Calculated properties

| Crystal | System | Method | Remark | Result |
|---|---|---|---|---|
| the gas-phase dissociative ionization e⁻ + InF2Cl → InF2 + Cl⁺ + 2 e⁻ | - | r²SCAN-D4//ωB97X-D3(BJ) | not checked against measurements | minimum energy thermochemically required for the reaction at 0 K 16.55 eV |
| cubic Y2O3 | nearest-neighbor Si_{Y}–Al_{Y} pair, charge -1, C1 symmetry, local vibrational mode: the highest of 5 found about its light atoms | HSE06 at r²SCAN's lattice | its lab check passed, but had no case like this; the structure may be metastable in r2SCAN | vibrational frequency in the harmonic approximation 715 cm-1 |
| a-SiO2 on a-InGaZnO4 (model 2) | O atom (bonded to 1 Zn at 1.89 Å, 1 Mg at 1.98 Å and 1 In at 2.05 Å; bonded to the added Mg; 2.1 Å into the amorphous InGaZnO4 from the interface) at Mg on Ga's site with added H (charge 0; 4.3 Å into the amorphous InGaZnO4 from the interface) in a stack | PBEsol ΔSCF on HSE06 geometries | atoms' shifts narrowly missed their lab check; one small model of the interface | ΔE_B(O 1s) relative to the same atom in the defect-free system -0.78 eV; O 1s core-level shift in the initial-state approximation, with respect to the same atom in the absence of the defect -0.79 eV; final-state (screening) contribution to the O 1s binding energy shift relative to the same atom in the defect-free structure 0.01 eV |
| GaN | point defect Hg_{Ga}, N↑ − N↓ equivalent to 1 μB at q = 0 and 0 μB at q = -1 | r2SCAN meta-GGA | such energies were too low in their lab check | vertical emission energy for radiative electron capture at charge state 0 1.70 eV; vertical optical ionization energy, hole to the valence band, initial charge state 0 0.67 eV |